Calculated properties

hexagonal Zr₃CN₂ [P6̄m2], neutral carbon vacancy defect (Vac_C), periodic cell with 36 atoms by r2SCAN -> mean outward displacement of first-shell atoms from the defect site 0.067 Å, maximum atomic displacement in the host lattice 0.111 Å
orthorhombic ordered Hf₂.₅Ti₂.₅Ge₃ [Amm2], neutral hafnium vacancy defect (Vac_Hf) (next to 5 Ge, 5 Hf and 5 Ti), periodic cell with 32 atoms by r2SCAN -> mean outward displacement of first-shell atoms from the defect site -0.019 Å, maximum atomic displacement in the host lattice 0.104 Å